compound & symmetry & case & method & magnetic moment [μB per atom] \\
\hline
VMnP & P4/nmm & +1% biaxial strain in the (110) plane & GGA-PBEsol & 0.3 \\
Cd2Mn3O8 & C2/m & - & PBEsol+U & 0.7 \\
CoMnO6Sr2 & P4/mmm & uniaxial strain ε = -3% along [110] & DFT-LDA & 0.5 \\
O10Ti5V & Amm2 & biaxially strained by +3% in the (001) plane, cell otherwise fixed & GGA-PBEsol & 0.3 \\